First-principles data

## monoclinic scandium dioxide (ScO₂) [C2/m]
r²SCAN results
electronic permittivity by r2SCAN: 4.47

## I4/mmm Ba2ZrS4(001) on R-3 CrI3(0001)
r2SCAN+rVV10 with HSE06 band edges results
valence offset (film less substrate): 0.602 eV
conduction offset (film less substrate): 0.485 eV

## Pt₂Te₃(0001) covered by Ni₃P(110)
r2SCAN+rVV10 results
work of separation: 1.14 J/m²
shortest distance across: 2.44 Å
contact potential: 0.183 eV

## Fm-3m Cs2PbCl6(111) on Fd-3m Si(111)
r2SCAN+rVV10 results
shortest distance across: 2.15 Å